{"compound": "C on Si's site with added H near the interface of nitrided SiO2 on 4H-SiC(11-20)", "system": "0.9 Å into the 4H-SiC from interface 1", "method": "DFT (r2SCAN)", "remark": "one site in one model; not checked against measurements", "binding energy (positive if bound) relative to interstitial H 6.8 Å into the 4H-SiC (Fermi level at the CBM of 4H-SiC) [eV]": 2.35}